First-principles data

compound; symmetry; system; functional; remark; result
ScNbCo4 intermetallic; F-43m, no. 216; Zn_Co, substituted fraction x = 1/16; SOGGA11; doubtful: it includes the strain energy of another functional's geometry; substitution energy 0.32 eV
ordered Sn0.25Ge0.75; P2/m, no. 10; -; r²SCAN; -; energy of formation 0.07 eV/atom
Sb4SiSe7S; R3m, no. 160; -; MACE-MPA-0 (machine-learned potential); -; volume 30.1 Å³/atom
BaHfSe3 (barium hafnium selenide); Cmcm, no. 63; (001) face, 10.4 Å slab; r²SCAN; -; surface energy 0.39 J/m2
Pb3SnSeTe3; Pmm2, no. 25; Te_Sn^×, 32-atom host supercell, chemical potentials taken from the elemental phases; HSE06; doubtful: it includes the strain energy of another functional's geometry; defect formation energy 1.71 eV
TaNiSi; P-62m; As substituting for Si (next to 3 Ni and 6 Ta), 11.1% As; PBEsol; -; density of states within about 0.4 eV of the Fermi level 0.698 states/eV per atom
Ba2TiSnO6 (barium titanium tin oxide); Amm2, no. 38; La_Ba, substituted fraction x = 1/6; r²SCAN+rVV10; -; substitution energy -0.46 eV
Bi2In2Ga2Se9; C2/m; -; rev-vdW-DF2; -; volume 25.7 Å³/atom
FeCoPt3Ni4 intermetallic; Cm, no. 8; -; EAM (force field); -; bulk modulus 199 GPa
Pt6AuGa intermetallic; P4/mmm, no. 123; V_Ga^×, 32-atom host supercell, chemical potentials taken from the elemental phases; r²SCAN+SOC; -; defect formation energy 2.31 eV
Nb2Rh3Zn; P4/mmm; neutral Zn vacancy, 24-atom cell, from the pure elements; PET-OMAD-S (machine-learned potential); -; defect formation energy 2.18 eV
TiPt3; -; (100) film, about 8 Å thick, with Ni for the outermost Pt; HSE06; doubtful: this k-mesh is coarse for a metal; work function 3.97 eV
Sr2SiO4; Fddd; (001) surface, 16.1 Å film; r²SCAN; -; ionization energy 6.02 eV
AuSi15C16; Cm, no. 8; -; r²SCAN; -; "lattice constant a 10.21 Å; lattice constant b 12.41 Å; lattice constant c 7.411 Å"
Sc2Rh4ZnGa intermetallic; P4/mmm, no. 123; V_Ga^×, supercell size: 32 atoms; r²SCAN; -; density of states within about 0.4 eV of the Fermi level 0.406 states/eV per atom
Hf3In4 intermetallic; P4/mbm, no. 127; (110) face, 14.3 Å slab; r²SCAN+SOC; -; calculated band gap 0.00 eV
YSc2N; R-3m; neutral Y-on-Sc antisite, 36-atom cell, from the pure elements; LDA; doubtful: it includes the strain energy of another functional's geometry; defect formation energy 0.25 eV
Zn8N4H3F; C222, no. 21; -; PBEsol; doubtful: it relaxed to a cell whose proportions differ from the given one's by over 8%; energy of mixing from Zn2NF and Zn2NH in the I41/amd structure -8.757 meV/atom
Ca4Mg intermetallic; P-421c, no. 114; (110) face, 14.9 Å slab; HSE06; -; density of states within about 0.2 eV of the Fermi level 0.973 states/eV per atom
Pd4SiP; I41/amd; (110) surface, 8.0 Å film; PBEsol; -; work function 4.92 eV
KAuCl2; P63/mmc; -; MS1; -; mean electron mass 0.73 m_e
RbCaVCl6 (rubidium calcium vanadium chloride); P312, no. 149; -; HSE06; doubtful; calculated widest gap near the Fermi level 2.843 eV
InMnF3 (indium manganese fluoride); Ama2, no. 40; (100) face, 8.1 Å slab; HISS; not the ground state; electron affinity 2.45 eV
TiCr3C2Si2; P3m1, no. 156; Cl_C (next to 3 Cr and 3 Ti), substituted fraction x = 1/8; PBEsol+DMFT; -; "largest lasting moment of a d shell in the paramagnet 0.614 μB; largest instantaneous moment of a d shell 1.989 μB"